DFT results

Q: What does r2SCAN meta-GGA give for a Cu dopant on a Pt site (Cu_Pt) in PtAl2 in Fm-3m?
A: The Bader charge of Cu is -2.95 e, the magnetic moment of Cu is 0 μB, the relaxation volume is -3.8 Å³ and the shortest Cu-Al distance is 2.51 Å.

Task: estimate the r2SCAN meta-GGA result for Ag in Fm-3m (in shear on (111) along [-1-12], other stresses relaxed) (remark: past the first instability in r2SCAN).
Answer: distance between the Ag-Ag neighbours that the load stretches most (at 14% shear strain) 3.042 Å, distance between the Ag-Ag neighbours that the load stretches most (at 17.5% shear strain) 3.095 Å, distance between the Ag-Ag neighbours that the load stretches most (at 21% shear strain) 3.151 Å, distance between the Ag-Ag neighbours that the load stretches most (at 24.5% shear strain) 3.211 Å, distance between the Ag-Ag neighbours that the load stretches most (at 28% shear strain) 3.271 Å and distance between the Ag-Ag neighbours that the load stretches most (at 31.5% shear strain) 3.333 Å

Task: estimate the HSE06 hybrid DFT result for the H–Nb complex (H_i–Nb_Hf) in monoclinic HfO2 (net spin 1 μB at charge -1 and 2 μB at charge -2, in a metastable form at charge -1) (remark: the pair isn't bound at some charges; such values missed their lab check).
Answer: relaxation energy (charge -1, from the geometry of charge -2) 0.97 eV, Huang Rhys factor (charge -1, from the geometry of charge -2) 18, effective phonon energy (charge -1, along the -1/-2 configuration coordinate) 48 meV, relaxation energy (charge -2, from the geometry of charge -1) 0.96 eV, Huang Rhys factor (charge -2, from the geometry of charge -1) 18 and effective phonon energy (charge -2, along the -1/-2 configuration coordinate) 46 meV

Q: What does r²SCAN+rVV10 give for bilayer WSSe with the S–S interface (Se–W–S/S–W–Se) and AbA BcB stacking (under a vertical pressure of 4 GPa, sites lettered from the bottom, anions in capitals) (remark: not checked against measurements)?
A: The electron transfer from the lower layer to the upper is 4.35 ×10¹² cm⁻².